Simulation summary

1. cubic Y$_{4}$Ir$_{7}$Ge$_{6}$ (space group No. 229), neutral antisite Ge on the Ir sublattice (4-fold site), 34-atom simulation cell: SCAN+rVV10 D(E) averaged from about 0.4 eV below to about 0.4 eV above E$_{F}$ 0.255 states/eV per atom
2. Nb2MoCN2 (space group P3m1), Hf substituting for Nb (next to 3 C and 3 N), 1 in 8: r2SCAN+rVV10+SOC D(E) averaged from about 0.4 eV below to about 0.4 eV above E$_{F}$ 0.244 states/eV per atom
3. cubic Ta$_{3}$Mo (space group No. 225), neutral Mo-site vacancy, 32-atom simulation cell: DFT (PBEsol) D(E) averaged from about 0.4 eV below to about 0.4 eV above E$_{F}$ 1.074 states/eV per atom
4. tetragonal Zr$_{3}$RuRh$_{2}$ (space group No. 123), neutral antisite Rh on the Ru sublattice, 24-atom simulation cell: r2SCAN meta-GGA D(E) averaged from about 0.4 eV below to about 0.4 eV above E$_{F}$ 0.806 states/eV per atom
5. rhombohedral Ti$_{6}$NbMoC$_{4}$ (space group No. 160): r2SCAN meta-GGA D(E) averaged from about 0.4 eV below to about 0.4 eV above E$_{F}$ 0.684 states/eV per atom
6. tetragonal Ti$_{2}$Ir$_{2}$Sn (space group No. 127), neutral Sn-site vacancy, 30-atom simulation cell: HSE12s D(E) averaged from about 0.4 eV below to about 0.4 eV above E$_{F}$ 0.381 states/eV per atom
7. rhombohedral Sr$_{3}$MgAl$_{8}$ (space group No. 160): HISS (remark: doubtful) D(E) averaged from about 0.4 eV below to about 0.4 eV above E$_{F}$ 0.454 states/eV per atom
8. tetragonal Sr$_{3}$YZn$_{4}$ (space group No. 123), neutral Zn-site vacancy (8-fold site), 32-atom simulation cell: r2SCAN meta-GGA D(E) averaged from about 0.4 eV below to about 0.4 eV above E$_{F}$ 0.667 states/eV per atom
9. tetragonal ordered Ta$_{0.5}$Nb$_{2.5}$Ir (space group No. 115), neutral antisite Ir on the Ta sublattice, 32-atom simulation cell: r2SCAN+SOC D(E) averaged from about 0.4 eV below to about 0.4 eV above E$_{F}$ 0.701 states/eV per atom
10. hexagonal Ru$_{5}$Pt (space group No. 189): WC D(E) averaged from about 0.4 eV below to about 0.4 eV above E$_{F}$ 0.938 states/eV per atom
11. Ba2CaMg3 (space group P4/mmm): TASK D(E) averaged from about 0.4 eV below to about 0.4 eV above E$_{F}$ 0.807 states/eV per atom
12. Sc3P2Bi (space group P63/mmc): r2SCAN+SOC D(E) averaged from about 0.4 eV below to about 0.4 eV above E$_{F}$ 0.369 states/eV per atom
13. tetragonal YIrSi$_{3}$ (space group No. 107), substitutional Ga on the Si site (5-fold site), 1 in every 15 substituted: r2SCAN meta-GGA D(E) averaged from about 0.4 eV below to about 0.4 eV above E$_{F}$ 0.260 states/eV per atom
14. monoclinic MgSc$_{5}$Se$_{6}$ (space group No. 12): r2SCAN+D3(BJ)-ATM D(E) averaged from about 0.4 eV below to about 0.4 eV above E$_{F}$ 0.547 states/eV per atom
15. tetragonal La$_{2}$PdAgSb$_{4}$ (space group No. 115), substitutional Li on the Pd site, 1 in every 4 substituted: r2SCAN meta-GGA D(E) averaged from about 0.4 eV below to about 0.4 eV above E$_{F}$ 0.446 states/eV per atom
16. Ta3Nb4N7 (space group I4/mmm): optB88-vdW D(E) averaged from about 0.4 eV below to about 0.4 eV above E$_{F}$ 0.438 states/eV per atom
17. Ti3Ta2NbGe4 (space group Amm2): AM05 D(E) averaged from about 0.4 eV below to about 0.4 eV above E$_{F}$ 0.414 states/eV per atom
18. orthorhombic Ba$_{3}$CaMg (space group No. 63), neutral Mg-site vacancy, 30-atom simulation cell: HSE06 hybrid DFT D(E) averaged from about 0.4 eV below to about 0.4 eV above E$_{F}$ 1.180 states/eV per atom
19. Zr2PtPdCu2In2 (space group P-4m2): DFT-LDA D(E) averaged from about 0.4 eV below to about 0.4 eV above E$_{F}$ 0.421 states/eV per atom
20. YB6 (space group Pm-3m), Ru substituting for Y, 1 in 8: r2SCAN+SOC D(E) averaged from about 0.4 eV below to about 0.4 eV above E$_{F}$ 0.112 states/eV per atom
21. GeSi15 (space group R3): r2SCAN meta-GGA (remark: doubtful) D(E) averaged from about 0.4 eV below to about 0.4 eV above E$_{F}$ 0.109 states/eV per atom
22. YB4 (space group P4/mbm), Lu substituting for Y, 1 in 8: r2SCAN meta-GGA D(E) averaged from about 0.4 eV below to about 0.4 eV above E$_{F}$ 0.110 states/eV per atom
23. monoclinic Ta$_{2}$Nb$_{2}$MoSe$_{10}$ (space group No. 8): r2SCAN+rVV10 D(E) averaged from about 0.4 eV below to about 0.4 eV above E$_{F}$ 0.555 states/eV per atom
24. tetragonal Au$_{3}$SnSb$_{2}$ (space group No. 139): BEEF-vdW D(E) averaged from about 0.4 eV below to about 0.4 eV above E$_{F}$ 0.438 states/eV per atom